First-principles data

Formula, Symmetry, System, Method, "Nearest-neighbour P–B distance, charge state +1 [Å]", Displacement of P from the lattice site in charge state +1 [Å], "Nearest-neighbour P–B distance, charge state 0 [Å]", Displacement of P from the lattice site in charge state 0 [Å]
BN, F-43m, P on the N site, HSE06, 1.77, 0.03, 1.77, 0.00